Within transition-state theory on r2SCAN+rVV10 (no better than guessing on published processes), the initial uptake of bis(ethylcyclopentadienyl)ruthenium after the inhibitor aniline (100 Pa; a full layer wherever it stays) on wurtzite CoO(0001) with 5.7 bridging OH per nm² (a model of cobalt's native oxide) versus methylated amorphous SiO2 (a model of SiOCH), with 2.8 Si-CH3 and 1.4 OH per nm² (precursor at 10 Pa) (remark: this method missed its lab check on sticking probabilities; first steps on ideal surfaces, not a film's selectivity; one patch of a glass that a learned potential made; the limits are for a further step that takes 1 s or no time; the slab may have a lower form; this approach missed its lab check on selectivity; uptake on SiOCH is rough; uptake on oxidised Co is rough) is found to have a lower limit of log10 of the uptake rate on oxidised Co over that on SiOCH (150 °C) of -6.0, a lower limit of log10 of the uptake rate on oxidised Co over that on SiOCH (250 °C) of -5.0, a upper limit of log10 of the uptake rate on oxidised Co over that on SiOCH (150 °C) of 6.9 and a upper limit of log10 of the uptake rate on oxidised Co over that on SiOCH (250 °C) of 4.8.